First-principles data

| Formula | Case | Theory | Remark | Zn 2p chemical shift in binding energy, referenced to the average of all Zn sites in the defect-free film [eV] |
|---|---|---|---|---|
| a-InZnO (In:Zn = 1:5) | Zn atom (neighbours O at 1.94, 1.95, 1.96 and 2.09 Å; nearest metal Zn at 2.91 Å; 2.46 Å from the defect) at interstitial H (charge +1; as a hydroxyl; nearest metals Zn at 2.4 Å, Zn at 2.5 Å, Zn at 2.5 Å, Zn at 2.6 Å and Zn at 2.7 Å) | HSE06 ΔSCF on r²SCAN geometries | not checked against measurements; a learned potential made the glass; includes a lasting rearrangement of the glass; without the cell's charged background, about 0.2 eV higher per unit of positive charge | 0.09 |